{"compound": "Ga2InPtLa", "space_group": "P4/nmm", "system": "neutral Pt antisite on the La site, 30-atom cell", "method": "HSEsol", "density of states within about 0.4 eV of the Fermi level [states/eV per atom]": 0.371}
{"compound": "PtSeTe", "space_group": "P3m1", "method": "r²SCAN+SOC", "density of states within about 0.4 eV of the Fermi level [states/eV per atom]": 0.344}
{"compound": "Sc8Te", "space_group": "P-62m", "method": "r2SCAN", "density of states within about 0.4 eV of the Fermi level [states/eV per atom]": 1.036}
{"compound": "Mo3Ta", "space_group": "P4/mmm", "system": "neutral Mo vacancy (site 3 of 4), 32-atom cell", "method": "BEEF-vdW", "density of states within about 0.4 eV of the Fermi level [states/eV per atom]": 0.706}
{"compound": "alpha-Sn", "system": "substitutional Rh dopant, 1 in 32", "method": "r²SCAN+D3(BJ)", "density of states within about 0.4 eV of the Fermi level [states/eV per atom]": 0.216}
{"compound": "BiSnCuTe3", "space_group": "P21/m", "method": "r2SCAN", "density of states within about 0.4 eV of the Fermi level [states/eV per atom]": 0.224}
{"compound": "Au8Cr", "space_group": "I4/mmm", "system": "substitutional Pd impurity at the Au site (next to 10 Au and 2 Cr), 1 in 24", "method": "PBEsol", "density of states within about 0.4 eV of the Fermi level [states/eV per atom]": 0.419, "spin polarisation near the Fermi level [%]": 21.31, "largest spin moment on one atom [μB]": 3.714}
{"compound": "Sn2AuCuU2", "space_group": "P-6m2", "method": "PBEsol", "density of states within about 0.4 eV of the Fermi level [states/eV per atom]": 1.469, "spin polarisation near the Fermi level [%]": 38.19, "largest spin moment on one atom [μB]": 1.901}
{"compound": "β-WP2", "system": "substitutional Cr impurity at the W site, 1 in 12", "method": "PBEsol", "density of states within about 0.4 eV of the Fermi level [states/eV per atom]": 0.199}
{"compound": "SnY6P2S3", "space_group": "P-1", "system": "neutral S antisite on the P site, 36-atom cell", "method": "PBEsol", "density of states within about 0.4 eV of the Fermi level [states/eV per atom]": 0.331}
{"compound": "InAu2Hf2", "space_group": "P42/mnm", "method": "r²SCAN+rVV10+SOC", "density of states within about 0.4 eV of the Fermi level [states/eV per atom]": 0.498}
{"compound": "L12 TiIr3", "space_group": "Pm-3m", "system": "Lu substituting for Ti, 1 in 8", "method": "SCAN", "density of states within about 0.4 eV of the Fermi level [states/eV per atom]": 0.740}
{"compound": "InWO4", "space_group": "Pmmm", "method": "PBEsol", "density of states within about 0.4 eV of the Fermi level [states/eV per atom]": 0.271}
{"compound": "D03 GaFe3", "method": "PBEsol", "density of states within about 0.4 eV of the Fermi level [states/eV per atom]": 0.995, "spin polarisation near the Fermi level [%]": -24.30, "largest spin moment on one atom [μB]": 2.410, "experiment": "ordered moment = 2.18 μB (for Fe, 298 K, site D)"}
{"compound": "Ca5Ir3O12", "space_group": "P-62m", "method": "optB88-vdW", "density of states within about 0.4 eV of the Fermi level [states/eV per atom]": 0.542}
{"compound": "MgSc2CSb", "space_group": "P2/m", "system": "Cl substituting for C, 1 in 6", "method": "OFR2", "density of states within about 0.4 eV of the Fermi level [states/eV per atom]": 0.615}
{"compound": "RhRuZrMg", "space_group": "P4mm", "system": "substitutional Cu impurity at the Mg site, 1 in 8", "method": "r2SCAN", "density of states within about 0.4 eV of the Fermi level [states/eV per atom]": 0.482}
{"compound": "Ir3Ge", "space_group": "I4/mcm", "system": "neutral Ge vacancy, 32-atom cell", "method": "PBEsol", "density of states within about 0.4 eV of the Fermi level [states/eV per atom]": 0.840}
{"compound": "9R-RuBaO3", "system": "substitutional In impurity at the Ru site (site 1 of 2), 1 in 6", "method": "PBEsol", "density of states within about 0.4 eV of the Fermi level [states/eV per atom]": 0.568}
{"compound": "Bi2Pd9Hf", "space_group": "P4/mmm", "system": "neutral native Bi interstitial, 24-atom cell", "method": "PBEsol", "density of states within about 0.4 eV of the Fermi level [states/eV per atom]": 0.344}
{"compound": "InSrBa2O", "space_group": "P4/mmm", "method": "mBEEF", "density of states within about 0.4 eV of the Fermi level [states/eV per atom]": 0.629}
{"compound": "Ti2Te3Se3", "space_group": "Pm", "method": "r²SCAN+D3(BJ)", "density of states within about 0.4 eV of the Fermi level [states/eV per atom]": 0.253, "energy of mixing from TiSe3 and TiTe3 in the P21/m structure [meV/atom]": 7.765}
{"compound": "SnPd2", "space_group": "P-62m", "system": "neutral Sn vacancy (9-fold site), 27-atom cell", "method": "BEEF-vdW", "density of states within about 0.4 eV of the Fermi level [states/eV per atom]": 0.403}
{"compound": "SnCeS4", "space_group": "P4/mmm", "method": "rSCAN", "density of states within about 0.4 eV of the Fermi level [states/eV per atom]": 0.704}